Q: What does the Bethe-Salpeter equation for an X-ray absorption spectrum (on r²SCAN's bands) give for Ho2CF2 (P-3m1)?
A: The X-ray absorption cross section at the first maximum of the carbon K edge from the Bethe–Salpeter equation is 2.40 Mb.

Task: estimate the the Bethe-Salpeter equation for an X-ray absorption spectrum (on r²SCAN's bands) result for Ca2(CN2)F2 (P-3m1).
Answer: X-ray absorption cross section at the first maximum of the carbon K edge from the Bethe–Salpeter equation 14.1 Mb

Task: estimate the the Bethe-Salpeter equation for an X-ray absorption spectrum (on r²SCAN's bands) result for C6O2F4 (P2_1/c) (remark: at one of C's 3 sites).
Answer: X-ray absorption cross section at the first maximum of the carbon K edge from the Bethe–Salpeter equation 4.30 Mb

Q: What does the Bethe-Salpeter equation for an X-ray absorption spectrum (on r²SCAN's bands) give for Bi2O2(C4O4) (C2/m)?
A: The X-ray absorption cross section at the first maximum of the carbon K edge from the Bethe–Salpeter equation is 5.70 Mb.

Task: estimate the the Bethe-Salpeter equation for an X-ray absorption spectrum (on r²SCAN's bands) result for Ba3Sc(CO3)F7 (Cmcm).
Answer: X-ray absorption cross section at the first maximum of the carbon K edge from the Bethe–Salpeter equation 8.70 Mb

Q: What does the Bethe-Salpeter equation for an X-ray absorption spectrum (on r²SCAN's bands) give for Sr2O(CN2) (C2/c)?
A: The X-ray absorption cross section at the first maximum of the carbon K edge from the Bethe–Salpeter equation is 12.6 Mb.